Computed values

C dangling bond (backed by three Si, a C adatom over a second-layer C) near the interface of nitrided SiO2 on the polar faces of 4H-SiC, 0.4 Å into the amorphous SiO2 from interface 1, the Si face, (0001), of 4H-SiC against nitrided SiO2 / HISS (remark: one site in one model; one charge is only metastable; the same calculation in HSE06 missed its lab check) / 0/-1 CTL referenced to the 4H-SiC VBM: 3.75 eV